Calculated properties

When an oxygen interstitial defect (O_i) in 4H-silicon carbide (4H polytype, charge -2, no free-carrier scattering, 1e20 defects/cm³) is calculated with PBEsol (partly with r2SCAN force constants) + T-matrix and Boltzmann transport (remark: the same calculation in r2SCAN missed its lab check on dopants that give free carriers; the defect's scattering is probably a little low), the 300 K lattice thermal conductivity k⊥c is 266 W m-1 K-1 and the lattice thermal conductivity along the c axis at room temperature is 234 W m-1 K-1.